Task: estimate the DFT (PBEsol) result for the orthorhombic Pd₃In₂As (100) surface [Cmc2₁] (slab thickness = 5.8 Å).
Answer: mean nearest-neighbor separation 2.534 Å and minimum interatomic distance 2.448 Å

Q: What does HSE12 give for the (010) surface of Y2ScAlO6 [P21/c] (5.5 Å film)?
A: The ionization potential (IP) is 7.00 eV.

Task: estimate the DFT (PBEsol) result for trigonal Mg₂LaAs₂ [P3̄m1].
Answer: DOS within ~0.2 eV of EF 0.382 states/eV per atom, VRH shear modulus G 38.77 GPa, Young's modulus (Voigt–Reuss–Hill average) 97.22 GPa, stiffness matrix element C11 111.5 GPa, stiffness matrix element C12 41.77 GPa and stiffness matrix element C13 45.02 GPa

Task: estimate the DFT (r2SCAN) result for a Hg-on-Al substitution (next to 8 Al and 3 Mn) in rhombohedral Mn₅Al₈ (1/16 substitution).
Answer: substitution energy E_sub 0.83 eV

Task: estimate the hybrid DFT (HSE06) result for AlIn2GaP3Sb [Pm].
Answer: average distance from In to its 4 nearest neighbors 2.584 Å and average distance from Al to its 4 nearest neighbors 2.484 Å

Task: estimate the HSE06+D3(BJ) result for a neutral S vacancy (site 7 of 10) in Zr2Sn2PtS10 [P3m1] (45-atom cell, from the pure elements) (remark: doubtful: it includes the strain energy of another functional's geometry).
Answer: energy of formation 2.09 eV

Q: What does BLYP+U give for a Pd-on-Cu substitution in 2H-CuAlO₂ (1/8 substitution)?
A: The net spin magnetization integrated over the cell is 1.002 μ_B and the maximum site-projected spin moment is 0.430 μ_B.

Q: What does TASK give for an I-on-Cl substitution (site 1 of 2) in orthorhombic Rb₄HCl₃ [Cmmm] (1/12 substitution)?
A: The theoretical largest gap near EF is 6.425 eV and the theoretical occupied-unoccupied gap is 6.425 eV.

Q: What does Hartree-Fock give for a P-on-O substitution (site 1 of 2) in orthorhombic Al₂O₃ [Pbcn] (1/24 substitution)?
A: The net spin magnetization integrated over the cell is 1 μ_B and the maximum site-projected spin moment is 0.347 μ_B.

Q: What does GFN1-xTB (tight binding) give for an Al-on-Si substitution in orthorhombic Ge₈SiC [Imm2] (1/5 substitution)?
A: The DOS within ~0.4 eV of EF is 0.106 states/eV per atom.

Task: estimate the DFT (LDA) result for SnGe3 [Pmm2].
Answer: theoretical Eg 0.00 eV

Q: What does hybrid DFT (HSE06) give for a Sb-on-P substitution in rhombohedral HgAsP [R3m] (1/16 substitution)?
A: The theoretical occupied-unoccupied gap is 0.128 eV.